| formula | space group | system | theory | atomic volume [Å3/atom] |
|---|---|---|---|---|
| monoclinic Hf5Zr3N8 | P2/m | biaxially strained by -1.5% in the (001) plane | MACE-MPA-0 (machine-learned potential) | 12 |